Calculated properties

1. pristine AlN(10$\bar{1}$0), O atom (in C6O5W; bonded to C; 5.2 Å above the adsorbate-free surface's top heavy atom; one of 2 alike) of reacted W(CO)6 (split into C6O5W (on Al and N) and O (on Al)), coverage 1.08 per nm²: r²SCAN on r²SCAN+rVV10 geometries (remark: other products may be lower) Bader charge of O (ground state) -1.14 e, Bader charge of O (with the core hole, counting its charge) -0.68 e, adsorbate's gain of Bader electrons with the core hole (which overstates the charge transfer) 0.29, range of the initial-state O 1s shifts over the like atoms (highest less lowest) 0.21 eV
2. zinc-blende GaP (F-43m), Mg on Ga's site next to O on P's site, charge -2, atom: O with 2 Ga at 1.90 Å and 1 Mg at 1.98 Å, part of the defect: DFT (r2SCAN) Bader charge of O (ground state) -1.29 e
3. amorphous Ta$_{2}$O$_{5}$ with 4.7 OH groups/nm², surface O atom (bonded to 2 Ta, and to Ti of the adsorbate; 1.8 Å below the adsorbate-free surface's top heavy atom) beside the adsorbed product of the step O-Ti(OiPr)3* + H2O → O-Ti(OH)(OiPr)2* + iPrOH (earlier: Ti(OiPr)4 binds at O-H and loses OiPr as iPrOH), coverage 0.79 per nm²: r²SCAN on r²SCAN+rVV10 geometries (remark: one small patch, and a learned potential made the glass; the surface is metastable, as it has a lower form; the product may have lower forms) Bader charge of O (ground state) -1.24 e, Bader charge of O (with the core hole, counting its charge) -0.77 e
4. aminated monoclinic HfO$_{2}$(001) slab with 3.8 NH$_{2}$ and 3.8 OH per nm², both in bridge sites, O atom (bonded to H and C; donating an H bond to O) of intact adsorbed hexafluoroacetylacetone (enol), coverage 0.95 per nm²: r²SCAN on r²SCAN+rVV10 geometries (remark: the surface is metastable, as it has a lower form; at best metastable, as a reacted form is lower; a bond of the surface opens) Bader charge of O (ground state) -1.21 e, Bader charge of O (with the core hole, counting its charge) -0.72 e, adsorbate's gain of Bader electrons with the core hole (which overstates the charge transfer) 0.16
5. tetragonal SnO, V$_{Sn}$–Y$_{Sn}$ complex, charge -1, atom: O with 2 Sn at 2.12 to 2.25 Å, 1 Y at 2.18 Å and 1 O at 2.62 Å, part of the defect: DFT (r2SCAN) Bader charge of O (ground state) -1.35 e, change in the Bader charge of O (from the perfect crystal) -0.03 e
6. (0001)-oriented α-Al$_{2}$O$_{3}$ with its surface hydroxylated to 15.3 bridging OH per nm², O atom (in C2CoO2; bonded to C; one of 2 alike) of the adsorbed product of the step O-H* + CoCp(CO)2 → O-Co(CO)2* + CpH, coverage 0.73 per nm²: r²SCAN on r²SCAN+rVV10 geometries (remark: the product may have lower forms) Bader charge of O (ground state) -1.15 e, range of the initial-state O 1s shifts over the like atoms (highest less lowest) 0.12 eV
7. (0001)-oriented hexagonal La$_{2}$O$_{3}$ with a hydroxylated surface carrying 10.0 OH sites per nm², surface O atom (bonded to 2 La, and to C of the adsorbate; accepting an H bond from O; level with the adsorbate-free surface's top heavy atom) beside intact adsorbed hexafluoroacetylacetone (enol), coverage 0.83 per nm²: r²SCAN on r²SCAN+rVV10 geometries (remark: one of several forms of this termination; the surface is metastable, as it has a lower form; a bond of the surface opens; a little less sure, as it converged slowly) Bader charge of O (with the core hole, counting its charge) -0.76 e
8. hydroxylated (0001) slab of wurtzite ZnO (bridging OH: 5.6 nm⁻²), O atom (bonded to C, and to Zn of the surface; O-C 1.17 Å, O-surface Zn 2.27 Å) of intact adsorbed Mo(CO)6, coverage 0.92 per nm²: r²SCAN on r²SCAN+rVV10 geometries (remark: the slab has an unscreened polarization field; a bond of the surface opens) Bader charge of O (ground state) -1.24 e, Bader charge of O (with the core hole, counting its charge) -0.77 e, adsorbate's gain of Bader electrons with the core hole (which overstates the charge transfer) 0.16
9. Y$_{2}$O$_{3}$(111) (bixbyite, clean surface), surface O atom (bonded to 3 Y, and to Mo of the adsorbate; 0.4 Å above the adsorbate-free surface's top heavy atom) beside reacted MoF6 (split into F5Mo (on O and Y) and F (on Y)), coverage 0.52 per nm²: r²SCAN on r²SCAN+rVV10 geometries (remark: other products may be lower; less sure, as electrons probably drifted into a level that the hole pulls down) Bader charge of O (with the core hole, counting its charge) -0.72 e
10. (001)-oriented monoclinic ZrO$_{2}$ after surface hydroxylation (7.5 × 10¹⁴ OH/cm² in bridging sites), surface O atom (bonded to 2 Zr, and to Si of the adsorbate; accepting an H bond from O; 0.1 Å below the adsorbate-free surface's top heavy atom) beside reacted SiMe3Cl (split into C3H9Si (on O) and Cl (on Zr)), coverage 0.93 per nm²: r²SCAN on r²SCAN+rVV10 geometries (remark: other products may be lower) Bader charge of O (ground state) -1.49 e, Bader charge of O (with the core hole, counting its charge) -0.90 e
11. bare anatase TiO2(101), surface O atom (bonded to 2 Ti, and to Hf of the adsorbate; level with the adsorbate-free surface's top heavy atom; one of 3 alike) beside the adsorbed product of the step Hf(NMe2)3* → Hf(NMe2)2* + NMe2* (earlier: Hf(NMe2)4 dissociates at its bond to NMe2), coverage 0.86 per nm²: r²SCAN on r²SCAN+rVV10 geometries (remark: the product may have lower forms) Bader charge of O (ground state) -1.20 e, Bader charge of O (with the core hole, counting its charge) -0.77 e, range of the initial-state O 1s shifts over the like atoms (highest less lowest) 0.33 eV
12. Si0.5Ge0.5(100)-(2×1), with one H on each dimer atom, O atom (in CH3O; bonded to C, and to Si of the surface) of reacted HCHO (turned into CH3O (with H from the slab, on Si)), coverage 0.82 per nm²: r²SCAN on r²SCAN+rVV10 geometries (remark: one random arrangement of the alloy; other products may be lower) Bader charge of O (ground state) -1.39 e, Bader charge of O (with the core hole, counting its charge) -0.80 e, adsorbate's gain of Bader electrons with the core hole (which overstates the charge transfer) 0.23